{"compound": "Gd2MoO12Se3", "space_group": "P-1", "method": "r2SCAN", "n(Gd 5d) per atom summed over filled states": 1.1, "normalized first moment of the occupied Gd 5d projected density of states about the VBM [eV]": -3.39, "n(Gd 4f) per atom summed over filled states": 7.1, "normalized first moment of the occupied Gd 4f projected density of states about the VBM [eV]": -2.72, "n(Mo 4d) per atom summed over filled states": 3.4, "normalized first moment of the occupied Mo 4d projected density of states about the VBM [eV]": -4.23}
{"compound": "calcium copper phosphide Ca2CuP", "space_group": "P21/m", "method": "r2SCAN", "n(Cu 3d) per atom summed over filled states": 9.8, "normalized first moment of the occupied Cu 3d projected density of states about the VBM [eV]": -3.02, "n(P 3p) per atom summed over filled states": 4.8, "normalized first moment of the occupied P 3p projected density of states about the VBM [eV]": -2.92}
{"compound": "intermetallic MgPd5Cu2", "space_group": "I4/mmm", "method": "r2SCAN", "n(Pd 4d) per atom summed over filled states": 9.4, "occupied Pd 4d band centre relative to E_F [eV]": -2.68, "n(Cu 3d) per atom summed over filled states": 9.8, "occupied Cu 3d band centre relative to E_F [eV]": -2.23}
{"compound": "C10H18N2O3", "space_group": "P21", "method": "r2SCAN+rVV10", "n(N 2p) per atom summed over filled states": 3.4, "normalized first moment of the occupied N 2p projected density of states about the VBM [eV]": -4.43}
{"compound": "zirconium tin carbide Zr4SnC3", "space_group": "P63/mmc", "method": "r2SCAN", "n(Zr 4d) per atom summed over filled states": 2.8, "n(Sn 5s) per atom summed over filled states": 1.4, "occupied Sn 5s band centre relative to E_F [eV]": -7.65, "n(Sn 5p) per atom summed over filled states": 2.8, "occupied Sn 5p band centre relative to E_F [eV]": -3.00, "n(C 2p) per atom summed over filled states": 3.3}
{"compound": "intermetallic TiIr4Zn2Ga", "space_group": "P4/mmm", "method": "r2SCAN", "n(Ga 4s) per atom summed over filled states": 1.2, "occupied Ga 4s band centre relative to E_F [eV]": -8.05, "n(Ga 4p) per atom summed over filled states": 2.6, "occupied Ga 4p band centre relative to E_F [eV]": -4.74}
{"compound": "mercury beryllium bromide HgBe2Br6", "space_group": "C2/c", "method": "r2SCAN+rVV10", "n(Hg 5d) per atom summed over filled states": 10, "normalized first moment of the occupied Hg 5d projected density of states about the VBM [eV]": -5.58, "n(Br 4p) per atom summed over filled states": 5.3, "normalized first moment of the occupied Br 4p projected density of states about the VBM [eV]": -1.66}
{"compound": "cesium potassium zinc oxide Cs2K4Zn2O5", "space_group": "C2/m", "method": "r2SCAN", "n(O 2p) per atom summed over filled states": 5.4, "normalized first moment of the occupied O 2p projected density of states about the VBM [eV]": -1.22}